| crystal | system | theory | remark | C_Q (e²qQ/h) of ¹⁷O [MHz] | electric-field-gradient (EFG) asymmetry η |
|---|---|---|---|---|---|
| amorphous InGaZnO4 of low density (4.75 g/cm³) | O atom (bonded to 1 In, 1 Ga and 1 Zn; 3.03 Å from the defect) at interstitial H (charge -1; as H on metal; nearest metals Ga at 1.6 Å, In at 2.6 Å, Zn at 2.7 Å, In at 3.4 Å and Ga at 3.6 Å) | DFT (r2SCAN) | such values missed their lab check; a learned potential made the glass; usually not the lowest form at this charge | 5.01 | 0.45 |